First-principles data

DFT (LDA) predicts that O-deficient orthorhombic Pca2_1 Hf<sub>0.5</sub>Zr<sub>0.5</sub>O<sub>2</sub> with uncompensated vacancies on 1.56% of the O sites ((111) epitaxial film, biaxial strain of -2%, alloy modelled by one Hf<sub>16</sub>Zr<sub>16</sub>O<sub>63</sub> SQS, spatially uniform switching where the spacer layers turn polar and the polar layers turn into spacers) (remark: not checked against measurements) has an energy barrier for polarization reversal of 45.6 meV per formula unit, a ΔE(reversed − initial), same dopant site occupancy of 9.1 meV per formula unit and a half of the polarisation reversal 2P_s along the c-axis of 60.8 μC/cm2.
r2SCAN+rVV10 gives wurtzite AlN with Si on 6.25% of the cation sites and compensating vacancies on 2.08% of the cation sites ((0001) film at -2% biaxial strain, one quasi-random Al44Si3N48 cell, uniform polarization reversal through the layered hexagonal structure) (remark: not checked against measurements) an energy barrier for polarization reversal of 557.7 meV per formula unit, a ΔE(reversed − initial), same dopant site occupancy of -0.2 meV per formula unit and a half of the polarisation reversal 2P_s along the c-axis of 146.4 μC/cm2.
DFT-PBEsol predicts that Cd-doped wurtzite ZnS with Cd on 50% of cation sites (zero external stress, single Zn<sub>24</sub>Cd<sub>24</sub>S<sub>48</sub> SQS cell, concerted ferroelectric switching via layered hexagonal geometry) (remark: not checked against measurements) has an energy barrier for polarization reversal of 257.5 meV per formula unit, a ΔE(reversed − initial), same dopant site occupancy of 0.2 meV per formula unit and a half of the polarisation reversal 2P_s along the c-axis of 58.6 μC/cm2.
r2SCAN+rVV10 predicts that polar orthorhombic HfO<sub>2</sub> (space group Pca2_1) with 3.12% of the cations replaced by Ca and 6.25% by Nb (zero external stress, one special quasi-random Hf<sub>29</sub>Nb<sub>2</sub>CaO<sub>64</sub> cell, domain-wall-free switching with interchange of the spacer and polar layers) (remark: not checked against measurements; another path to the same state is lower) has an energy barrier for polarization reversal of 83.1 meV per formula unit.